DFT results

- La3Mg7Ir4 intermetallic in No. 12: DFT-PBEsol formation energy from the elements -0.40 eV/atom
- Cs5P2I2 in Cmce: r2SCAN+rVV10 ρ 4.12 g cm⁻³, decomposition energy ΔE_d (compound minus competing phases) 26 meV atom⁻¹, E_coh per atom 2.61 eV/atom
- Hf2PbC in P63/mmc, (0001) surface: RPA, on RPBE's structures E_ads^RPA(CO) -2.30 eV
- LaCuSe2 (lanthanum copper selenide) in No. 14: hybrid DFT (HSE06) calculated smallest direct gap 1.73 eV, calculated E_g^SOC 1.66 eV
- alpha-SnS in No. 62, no spin: r2SCAN+rVV10 formation energy from the elements -0.52 eV/atom; vs observed: SnS (orthorhombic, Pnma): formation enthalpy -101 kJ/mol
- Zr2NiP (zirconium nickel phosphide) in No. 11: DFT (r2SCAN) ρ 6.77 g cm⁻³, decomposition energy ΔE_d (compound minus competing phases) -34 meV atom⁻¹, E_coh per atom 5.94 eV/atom, D(E_F) 0.59 per eV per atom
- Rb3InAs2 (rubidium indium arsenide) in No. 72: G0W0@r2SCAN (with r2SCAN's spin-orbit coupling added) calculated lowest direct G₀W₀ quasiparticle gap including SOC 1.32 eV, calculated E_g,dir − E_g (G0W0+SOC) 0.00 eV
- kesterite SnBeCu2Se4: hybrid DFT (HSE06) calculated energy gap 1.20 eV
- Fe8Ga in I4/mmm: DFT (r2SCAN) elongation of the equilibrium crystal shape 1.01, Wulff shape flatness 1, weighted surface energy γ̄ (Wulff shape) 2.269 J/m2, energy of formation of a 5 nm nanocrystal 0.168 eV/atom, equilibrium morphology sphericity 0.97
- wurtzite GaAs in P63mc, (10-10) surface: DFT (r2SCAN) surface energy σ 0.61 J/m2; vs observed: GaAs (F-43m): surface energy 0.76 J/m² (single crystal, (110) face, double cantilever beam)
- Hf6CN2 in No. 162, isolated Nb impurity: DFT (r2SCAN) Nb solution enthalpy 0.36 eV, solution enthalpy ΔH_sol of Nb at the solid solubility limit 0.36 eV, lattice volume change per dissolved niobium atom -3.6 Å³
- Ca2Zn7 in R-3m, (0001) surface: DFT (r2SCAN) E_vac − E_F 2.62 eV
- Rh2CuZn3 intermetallic in No. 65, (010) surface: DFT (r2SCAN) (remark: on (010), next to Rh) dissociation barrier of adsorbed CH4 (r2SCAN) 0.90 eV, r2SCAN E_act for surface dissociation of CH4 (gas-phase initial state) 0.823 eV, dissociative chemisorption energy of CH4 with fragments on neighbouring sites at the r²SCAN level 0.35 eV, CH4 dissociation TS energy (r2SCAN) 0.82 eV
- Pr3Ni6Ga2 intermetallic in No. 229: DFT (r2SCAN) volume per atom 16.8 Å³/atom
- Ba8Sr23TiO32 (barium strontium titanium oxide) in No. 47: PBE0 formation energy from the elements -2.67 eV/atom
- Ni2GaS3 in Cc, (001) surface: DFT (r2SCAN) surface energy σ 0.57 J/m2